Computed values

## one F atom replacing one O atom in a-InGaZnO4 cooled at a rate of 270 K ps⁻¹, 4-fold O site, pre-defect distances 1.87/1.98 Å to Zn and 2.08/2.22 Å to In
r2SCAN results
remark: a learned potential made the glass; not checked against measurements; one site in one model
Fermi level, counted upwards from the conduction band minimum, at which the ion takes two electrons and parts into a neutral O vacancy and a distant ion (charge +1): 0.88 eV